At the ωB97M-V/SMD//B3LYP-D4 level, TS1 for V–O bond cleavage in VO(OH)₂-OVO(OH)₂ (V₂O₅ cluster model) by aqueous HF₂⁻ (3 further explicit waters, etchant at 1 mol/L, a path on which the metal first binds the new group; at this point: V-F forms and H transfer) shows a V-O Wiberg bond order (bond to the leaving group) of 0.55 and a V-F Wiberg bond order (forming bond) of 0.07.